HfSi2C3 [Cmc21] / DFT-PBEsol / volume 12 Å3/atom
barium iron tantalate (Ba2FeTaO6) [Fm-3m] / PBE+U / maximum spin magnetic moment on a single atom 4.300 Bohr magnetons
titanium sulfide Ti2S [P-3m1] / SevenNet-0 (machine-learned potential) / formation enthalpy -1.0 eV per atom
GaBAs2 [R3m], biaxial ε∥ = +3%, (0001) plane / DFT-PBEsol / volume 19 Å3/atom
Ga4PN2Sb [I-42m] / PET-OMAD-S (machine-learned potential) / GH 50.37 GPa / E_Hill 129.1 GPa / second-order elastic constant C11 154.2 GPa / second-order elastic constant C12 80.34 GPa / second-order elastic constant C13 65.69 GPa / second-order elastic constant C33 153.3 GPa
magnesium mercury zinc oxide MgHgZn2O4 [Pm] / DFT-PBEsol / calculated VBM–CBM gap 0.0 eV
cadmium indium aluminum oxide CdInAlO4 [R3m], under 3 GPa / MACE-MPA-0+D3(BJ) (machine-learned potential) / volume 12 Å3/atom
CoPt2NiSi4 [Pm] / DFT-PBE / volume 14 Å3/atom
Sr2ZrPbO6 [P4/m], on the lattice of Sr2ZrSnO6 / DFT-PBEsol (remark: doubtful) / hole effective mass mh* harmonically averaged over directions 1.281 m_0
intermetallic Ti3Mo3Co7 [R3m], biaxial ε∥ = -0.75%, (11-20) plane / r2SCAN+rVV10 / calculated VBM–CBM gap 0.0 eV
CsCl-type cesium hydride [Pm-3m], shear strain of +1.5% between the [110] and [001] directions / DFT-PBE / hole effective mass mh* harmonically averaged over directions 0.484 m_0 / E(ε) − E(0) 0.068 meV per atom / shear component of the stress tensor 0.056 GPa
h-boron nitride [P63/mmc], biaxial ε∥ = -2.4%, (0001) plane / vdW-DF-cx / E(ε) − E(0) 38.53 meV per atom / average in-plane normal stress (+ tensile, − compressive) -31.19 GPa